Computed values

## Li1 Na1 S1 [P4₂/mmc, No. 131]
SCAN+rVV10 results
me*: 0.35 m0

## SrIn4AgPd2 [Immm]
r2SCAN results
remark: without LO-TO splitting
top zone-centre optical mode: 171 cm-1

## Au1 Li1 O4 Sr2 [P4/mmm, No. 123]
PBEsol results
direction-averaged n(0): 2.104

## Hf2TaWC4 [I4/mmm]
TPSS results
remark: doubtful: it includes the strain energy of another functional's geometry
formation energy per atom: -0.71 eV/atom

## Nb1 O4 Y1 [I4₁/amd, No. 141], +1.5% shear deformation between [100] and [001]
PBEsol results
min. optical phonon freq. at Γ (imag. as negative): 82.63 cm-1
average ε∞: 4.085
direction-averaged n(0): 2.021

## Ca2 Rh1 [I4/mmm, No. 139]
SevenNet-0 (machine-learned potential) results
remark: doubtful: it relaxed to a cell whose proportions differ from the given one's by over 8%
B0: 39 GPa

## CdO [Fm-3m], -2.25% biaxial strain in the (110) plane
HSE06 results
theoretical direct band gap: 2.248 eV
strain energy: 9.173 meV per atom
average in-plane stress (tensile positive): -5.056 GPa
experiment: unstrained CdO (Fm-3m): smallest direct gap = 2.28 eV

## Bi5 Hf4 Sb1 Sn2 [Fmm2, No. 42]
PBEsol results
electronic DOS in a window of about ±0.4 eV centered on the Fermi energy: 0.411 states/eV per atom
Hill shear modulus: 41.76 GPa
Hill-averaged Young's modulus: 108.0 GPa
highest zone-center phonon frequency of the computed cell: 188.3 cm-1
energy relative to the composition-weighted average of Hf₂SnSb₃ and Hf₂SnBi₃ in their P-4m2 forms: 12.93 meV per atom
Poisson's ratio νH in the Hill approximation: 0.293

## Ag1 H3 Pd1 [P6₃/mmc, No. 194], at the lattice parameters of KPdH₃
MGGAC results
electronic DOS in a window of about ±0.2 eV centered on the Fermi energy: 0.101 states/eV per atom

## Pt3 Ru1 [Pmmm, No. 47]
PET-OMAD-S (machine-learned potential) results
formation energy per atom: 0.01 eV/atom

## In5P4Sb [I-4m2]
PET-OMat-S (machine-learned potential) results
elastic constant C44: 34.12 GPa
Poisson's ratio νH in the Hill approximation: 0.283
HV (empirical estimate): 3.996 GPa
longitudinal sound speed in the polycrystalline material: 4.262 km/s
polycrystalline transverse sound velocity: 2.345 km/s
Debye characteristic temperature from elastic data: 255.4 K

## B2 N1 P1 [I-42d, No. 122], -1% [100] uniaxial strain
GFN1-xTB (tight binding) results
average volume per atom: 8.6 Å^3/atom

## ordered Hf₂.₅Ti₀.₅In [C222, No. 21]
r2SCAN results
mass density: 11.46 g/cc
mean nearest-neighbor separation: 3.007 Å
lattice parameter along the a axis: 6.042 Å
b lattice parameter: 9.293 Å
c-axis lattice parameter: 6.040 Å
mean separation ⟨d⟩ between titanium and its 12 closest neighbors: 3.107 Å

## Li1 Rb1 Te2 Zn1 [P3m1, No. 156]
LDA results
remark: doubtful
orientationally averaged effective hole mass (harmonic average): 0.349 m0

## TaMo4 [I4/m], +3.6% biaxial strain in the (001) plane
r2SCAN+SOC results
theoretical bandgap energy: 0.00 eV

## L12 NiPt3 [Pm-3m]
SevenNet-0 (machine-learned potential) results
remark: without LO-TO splitting
top zone-centre optical mode: 182 cm-1

## Cs1 K1 Li2 S4 Sn2 [Cm, No. 8]
PET-OMAD-S (machine-learned potential) results
remark: doubtful: the cell and its end members may not have kept one structure
energy relative to the composition-weighted average of KLiSnS₂ and CsLiSnS₂ in their C2/m forms: 9.989 meV per atom

## Pd1 Ti1 Zr1 [P4/nmm, No. 129]
EAM (force field) results
remark: doubtful: it relaxed to a cell whose proportions differ from the given one's by over 8%
min. optical phonon freq. at Γ (imag. as negative): 87.72 cm-1

## Ti5 W1 [R32, No. 155]
PBEsol results
formation energy per atom: 0.08 eV/atom

## Cu2 In1 Mg3 [P4/mmm, No. 123], +1.5% (001) biaxial strain, out-of-plane dimension fixed
MS0 results
remark: doubtful: the k-mesh, or the interpolation on it, may be too coarse
strain energy: 1.973 meV per atom
average in-plane stress (tensile positive): 1.760 GPa

## Al1 Ga2 N1 Sb2 [P3m1, No. 156]
PBEsol results
formation energy per atom: 0.19 eV/atom

## Al1 Sc1 Si1 [I4/mmm, No. 139]
LDA results
electronic DOS in a window of about ±0.2 eV centered on the Fermi energy: 0.409 states/eV per atom

## Mn1 Sb1 Sn1 Sr1 [Cmcm, No. 63]
r2SCAN results
formation energy per atom: -0.49 eV/atom

## Al1 O2 V1 [R-3m, No. 166]
HSE06 results
remark: doubtful: the cells may be in different spin or electronic states, so their differences needn't come from the stated change
formation energy per atom: -1.91 eV/atom

## A15 Zr₃Hg
PET-OMAD-S (machine-learned potential) results
B0: 109 GPa

## Co1 Mn4 Pd1 [P4/mmm, No. 123]
MACE-MPA-0 (machine-learned potential) results
formation energy per atom: 0.01 eV/atom

## Ge2 S1 Sn1 Te2 [P3m1, No. 156]
HSE06 results
theoretical bandgap energy: 0.80 eV

## CdSnGeZnO4 [Pm]
r2SCAN+D3(BJ) results
average volume per atom: 14.1 Å^3/atom

## Cl1 La1 O2 Pb1 [P2₁/m, No. 11]
r2SCAN+rVV10 results
formation energy per atom: -2.62 eV/atom

## C4 Nb2 V1 W1 [Cm, No. 8]
HSE06 results
electronic DOS in a window of about ±0.2 eV centered on the Fermi energy: 0.345 states/eV per atom

## Ba2Ca3Bi2O2 [P-4m2]
MS1 results
formation energy per atom: -1.74 eV/atom

## Cs2K2Mg4SbAs3 [I4mm]
r2SCAN results
average volume per atom: 30.9 Å^3/atom